## amorphous Ga-Zn oxide (Ga:Zn = 2:1), Ga atom (bonded to 4 O at 1.81 to 1.85 Å), defect-free, quenched sample 5
r2SCAN with semicore states results
remark: such values missed their lab check; a learned potential made the glass
quadrupole coupling C_Q of ⁷¹Ga: 7.0 MHz